Calculated properties

With DFT (r2SCAN), we obtain for Ti4AgC3 (space group P63/mmc) an electric field gradient V_zz at Ag of -8.96 ×10²¹ V/m² and an EFG asymmetry (Ag) of 0.00.
With DFT (r2SCAN), we obtain for HfRh2 (space group #65) an electric field gradient V_zz at Hf of 3.58 ×10²¹ V/m², an EFG asymmetry (Hf) of 0.71, a Hf quadrupolar coupling constant C_Q (absolute value) of 292 MHz and a frequency of the uppermost Hf NQR line of 59.2 MHz.
With DFT (r2SCAN), we obtain for Ca5Pd2 (space group #15) an electric field gradient V_zz at Pd of 3.65 ×10²¹ V/m², an EFG asymmetry (Pd) of 0.53, a Pd quadrupolar coupling constant C_Q (absolute value) of 58.2 MHz and a frequency of the uppermost Pd NQR line of 16.6 MHz.
Calculations on BaSrLa4O8 (space group #26) with DFT (r2SCAN) yield an electric field gradient V_zz at Ba of 4.23 ×10²¹ V/m², an EFG asymmetry (Ba) of 0.60, a Ba quadrupolar coupling constant C_Q (absolute value) of 24.2 MHz, a frequency of the uppermost Ba NQR line of 12.8 MHz, an electric field gradient V_zz at Sr of 5.36 ×10²¹ V/m² and an EFG asymmetry (Sr) of 0.02.
With DFT (r2SCAN), we obtain for SrAg2AsS4 (space group #23) an electric field gradient V_zz at Ag of -12.5 ×10²¹ V/m², an EFG asymmetry (Ag) of 0.86, an electric field gradient V_zz at Sr of -2.91 ×10²¹ V/m², an EFG asymmetry (Sr) of 0.22, a Sr quadrupolar coupling constant C_Q (absolute value) of 21.4 MHz and a frequency of the uppermost Sr NQR line of 3.56 MHz.
With DFT (r2SCAN), we obtain for SrNbNiAs2 (space group #119) an electric field gradient V_zz at As of 10.3 ×10²¹ V/m², an EFG asymmetry (As) of 0.60, an As quadrupolar coupling constant C_Q (absolute value) of 77.7 MHz and a frequency of the uppermost As NQR line of 41.1 MHz.
Calculations on C6H10EuN3O11P2 (space group #15) with r²SCAN+rVV10 yield an electric field gradient V_zz at P of 3.90 ×10²¹ V/m² and an EFG asymmetry (P) of 0.24.
Calculations on Y2ScMgN (space group #123) with DFT (r2SCAN) yield an electric field gradient V_zz at Y of -9.31 ×10²¹ V/m², an EFG asymmetry (Y) of 0.00, an electric field gradient V_zz at Sc of -9.90 ×10²¹ V/m², an EFG asymmetry (Sc) of 0.00, a Sc quadrupolar coupling constant C_Q (absolute value) of 52.6 MHz and a frequency of the uppermost Sc NQR line of 11.3 MHz.